Simulation summary

According to PBEsol+DMFT, Fe13Co2Ni (P4/mmm) has a largest lasting moment of a d shell in the paramagnet of 2.101 μB and a largest instantaneous moment of a d shell of 2.507 μB.
At the LDA level, Al substituting for Si (site 2 of 4) in RuSi4P4 (P1) (1 in 16) (remark: doubtful: it includes the strain energy of another functional's geometry) shows a substitution energy of 0.80 eV.
According to r²SCAN, the Cd_Ga defect in orthorhombic NiGaAlO4 (No. 74) (site fraction 1/4) (remark: not the ground state) has a lattice constant a of 5.764 Å, a lattice constant b of 5.788 Å, a lattice constant c of 8.316 Å, a mean distance from the doped site to its 4 nearest neighbours of 2.096 Å and a change in volume per atom of 2.906 %.
According to r2SCAN+SOC, the In_Au defect (6-fold site) in rhombohedral Ni3Au3Te8 (No. 166) (site fraction 1/6) has a density of states within about 0.4 eV of the Fermi level of 0.573 states/eV per atom.
At the DD-RSH-CAM level, monoclinic Ti3GeO8 (No. 3) shows a computed widest gap near the Fermi level of 4.688 eV and a computed gap between filled and empty levels of 4.688 eV.
At the rVV10 level, triclinic Ta2W4PS9Se2 (No. 1) (distant pair) shows a density of states within about 0.4 eV of the Fermi level of 0.476 states/eV per atom and an interaction energy of the pair (negative for attraction) of -0.006 eV.
According to HSE, alpha-lithium azide has a computed band gap of 5.07 eV.
According to PET-MAD-S 1.6 (machine-learned potential), the neutral Va_Sr defect (next to 5 Ga and 3 Pd) in triclinic Sr3PdGa3 (No. 2) (28-atom supercell, referenced to the pure elements) has a formation energy of 2.16 eV.